First-principles data

1. Fe14GaSi (P4/mmm): r²SCAN net magnetic moment μ 2.31 μ_B/atom
2. Ni4Si (I4/m): r²SCAN (remark: the magnetic order is undecided) net magnetic moment μ 0.00 μ_B/atom
3. Cs2NaYBr6 (R-3m): r²SCAN net magnetic moment μ 0.00 μ_B/atom
4. NdSiC6 (P6/mmm): r2SCAN+rVV10 (remark: 4f moments left out) net magnetic moment μ 0.00 μ_B/atom
5. Fe4Ge(BO3)4(SO4)2 (P-3): r2SCAN+U+rVV10 net magnetic moment μ 0.00 μ_B/atom
6. Na2Li2ZnTeO6 (Fddd): r²SCAN net magnetic moment μ 0.00 μ_B/atom
7. AgAsSe2 (P-1): PBEsol net magnetic moment μ 0.00 μ_B/atom
8. Ta2VC3 (P-3m1): r²SCAN net magnetic moment μ 0.00 μ_B/atom
9. Ca4SnSe2S3 (Cmcm): r²SCAN net magnetic moment μ 0.00 μ_B/atom
10. Mg3Rh4Hg2H (I4/mmm): r²SCAN net magnetic moment μ 0.00 μ_B/atom
11. KPtBi (I4/mmm): r2SCAN+rVV10 net magnetic moment μ 0.00 μ_B/atom
12. K2MgZnAs2 (P-4m2): HSE06+D3 net magnetic moment μ 0.00 μ_B/atom
13. silicon carbide (Cmc2_1): r²SCAN net magnetic moment μ 0.00 μ_B/atom
14. Hf2Te13 (C2/m): r2SCAN+D4 net magnetic moment μ 0.00 μ_B/atom
15. Nb16N17 (I-4m2): r²SCAN net magnetic moment μ 0.00 μ_B/atom
16. Ca15PbO16 (Im-3m): HSE06 net magnetic moment μ 0.00 μ_B/atom
17. Ca2Zn2As2Te (R-3m): HSE06+D3 net magnetic moment μ 0.00 μ_B/atom
18. W10Hg3Si16 (I4/mmm): r2SCAN+rVV10 net magnetic moment μ 0.00 μ_B/atom
19. zinc cyanamide (P4_2/mmc): r²SCAN net magnetic moment μ 0.00 μ_B/atom
20. Li2MgC3 (P-4n2): r²SCAN net magnetic moment μ 0.00 μ_B/atom
21. GeSb4S8 (F-43m): r²SCAN net magnetic moment μ 0.00 μ_B/atom
22. CsLiO (Cmce): optB86b-vdW net magnetic moment μ 0.00 μ_B/atom
23. La2Ni3CuSb4 (P-4m2): r²SCAN net magnetic moment μ 0.00 μ_B/atom
24. NiPt2 (P6_3/mmc): r²SCAN net magnetic moment μ 0.00 μ_B/atom
25. iron diantimonide (Pnnm): r²SCAN net magnetic moment μ 0.00 μ_B/atom
26. Pd9Te8 (Fm-3m): r²SCAN net magnetic moment μ 0.00 μ_B/atom
27. CsNaSiAs2 (Cmme): r2SCAN+rVV10 net magnetic moment μ 0.00 μ_B/atom
28. Ga2GeSiSe2 (R-3m): r2SCAN+rVV10 net magnetic moment μ 0.00 μ_B/atom
29. Rb2TeCl4 (I4/mmm): r2SCAN+rVV10 net magnetic moment μ 0.00 μ_B/atom
30. BaLa5Te8 (I-4): r2SCAN+rVV10 net magnetic moment μ 0.00 μ_B/atom
31. L12 Pd3Au: r²SCAN (remark: the magnetic order is undecided) net magnetic moment μ 0.19 μ_B/atom
32. K16BiV15O48 (Pm): r²SCAN net magnetic moment μ 0.00 μ_B/atom